formula & space group & system & functional & remark & result \\
\hline
reaction Ni(CH2CHCH2)(Cp)* + H* → Ni(CH2CHCH2)* + CpH* on Ni(111) & - & - & optB88-vdW//rev-vdW-DF2 & the same calculation in rev-vdW-DF2 missed its lab check; the path may rise further; a lower path, on which other bonds change too, may exist; only an estimate, as no saddle converged & ΔE‡ from the separately adsorbed reactants 0.49 eV \\
gaseous CaS & - & name: calcium monosulfide & B2GP-PLYP-D3(BJ)//ωB97X-D3(BJ) & not checked against measurements & VIE 6.85 eV; adiabatic ionisation energy 6.62 eV; VEA 1.24 eV; electron affinity E(optimized neutral) − E(optimized anion) 1.37 eV; VDE of the anion 1.36 eV \\
diamond cubic Si & Fd-3m & C$_{\mathrm{Si}}$–N$_{\mathrm{Si}}$ pair, charge 0, spin 1/2, about C3v symmetry, nucleus: Si with 4 Si at 2.35 to 2.36 Å, 6.14 Å from the atom with the most spin, mean of 3 alike & r2SCAN on HSE06 geometries & sensitive to the k-mesh; the isotropic part lacks core polarization & ²⁹Si isotropic hyperfine coupling constant -5.12 MHz; anisotropic part b of the silicon-29 hyperfine interaction (where A∥ = a + 2b) -1.34 MHz \\
Mo$_{3}$Si & Pm-3n & H$_{\mathrm{i}}$, ground-state configuration, H adjacent to 4 Mo & r²SCAN & rough, from a coarse k-mesh & trace of the relaxation volume tensor 3.4 Å^3 \\
RuCp adsorbed on Ru(0001) precovered with 3.9 N per nm² & - & cell cross-section 1.02 nm^2 & rev-vdW-DF2 & this method missed its lab check on clean surfaces; the search may have missed a lower arrangement of the layer & energy of formation from Ru(s), CH$_{4}$(g) and H$_{2}$(g) 4.93 eV; adsorption energy penalty vs. the clean surface (positive = weaker binding) -0.02 eV \\
a free-standing (100) film of 6 cation layers cut from monoclinic (P21/c) HfO2 & - & 1×2 cell, bare & HSE06 on r2SCAN+rVV10 geometries & not checked against measurements; the k-mesh can miss a band edge & VBM depth below the mean vacuum level of the two faces 8.28 eV; depth of the conduction band minimum below the vacuum level, averaged over both faces 3.02 eV; calculated bandgap energy (counting any surface states) 5.25 eV \\
methylated amorphous SiO2 (a model of SiOCH), with 2.8 Si-CH3 and 1.4 OH per nm² & - & reaction O-H* + Ru(tmm)(CO)3 → O-Ru(CO)3(tmm·H)* (Ru(tmm)(CO)3 = tricarbonyl(trimethylenemethane)ruthenium) at a full inhibitor layer of butyltrihydroxysilane (bound by Si(nBu)(OH)3 → SiC4H11O3* + H*; 2.8 per nm²), 1.45 nm² cell & optB88-vdW//r2SCAN+rVV10 & not checked against measurements; one patch of a glass that a learned potential made; the slab may have a lower form & reaction energy before product desorption, relative to the separated reactants 0.62 eV \\
aqueous half-reaction [Cu(OH)(H2O)5]²⁺ + H⁺ + e⁻ ⇌ [Cu(H2O)6]²⁺ & - & - & LC-ωPBE-D3(BJ)/SMD//B3LYP-D4 with no outer waters & the same calculation in ωB97M-V/SMD missed its lab check; the method's mean absolute error on like measurements is 0.44 V; a ligand is largely a radical, so the oxidation state is only formal & standard reduction potential vs. SHE 2.80 V \\